harmonic transition-state theory on optB88-vdW//rev-vdW-DF2 run on reaction Ni(tmeda)Cl* + AlH(CH3)2Cl* → NiH(tmeda)Cl* + Al(CH3)2Cl* on Al-terminated Ni2Al3(10-11), tmeda: tetramethylethylenediamine (remark: the same calculation in rev-vdW-DF2 missed its lab check on barriers; the barrier may be far too high, as the path may not begin at the reactant's lowest pose) finished: log10 of the forward rate constant in s⁻¹ (200 °C, per site at unit coverages) = 0.2, log10 of the forward rate constant in s⁻¹ (300 °C, per site at unit coverages) = 2.0, log10 of the forward rate constant in s⁻¹ (400 °C, per site at unit coverages) = 3.3, log10 of the backward rate constant in s⁻¹ (300 °C, per site at unit coverages) = 3.7
harmonic transition-state theory on r2SCAN+rVV10//rev-vdW-DF2 run on reaction Ru(C2H5)Cp(CO)2* → Ru(C2H5)(CO)2* + (Cp)* on Ru(0001) precovered with 5.0 O per nm², A = 1.59 nm² (remark: the same calculation in rev-vdW-DF2 missed its lab check on clean surfaces' barriers; the barrier may be too high, as the path starts above the reactants' lowest state; DFT didn't follow the whole path; may be too fast, as any rise to the separated fragments isn't counted) finished: log10 of the forward rate constant in s⁻¹ (200 °C) = 1.4, log10 of the forward rate constant in s⁻¹ (300 °C) = 3.3, log10 of the forward rate constant in s⁻¹ (400 °C) = 4.7, log10 of the reaction probability per collision from the gas (300 °C, if the layer doesn't block it) = 0.0